With HSE06 (on a learned potential's structures, which DFT didn't relax again where its forces were small, with any size correction from that potential's own relaxations, and in HSE06's lattice), we obtain for TlFeF<sub>6</sub> (thallium iron fluoride) (R-3) a migration barrier for F by vacancies along the easiest path, by HSE06 of 0.465 eV.